Simulation summary

Formula & Space group & System & Method & CBM effective mass [m_0] \\
\hline
tetragonal Mg$_{2}$SnSiAs$_{4}$ & No. 82 & +2% biaxial strain in the (100) plane, other dimensions held & GLLB-SC & 0.12 \\